Calculated properties

r2SCAN meta-GGA run on a-InGaZnO4, Zn atom (bonded to 3 O; to 4 O without the defect; 1.56 Å from the defect) at an O vacancy (charge 0; the missing O was bonded to 3 In and 1 Zn; nearest metals Zn at 1.6 Å, In at 1.6 Å, In at 2.3 Å, In at 2.5 Å and Ga at 3.6 Å) (remark: such values missed their lab check; a learned potential made the glass) finished: ⁶⁷Zn quadrupolar coupling constant C_Q = -16.6 MHz, electric field gradient asymmetry parameter = 0.65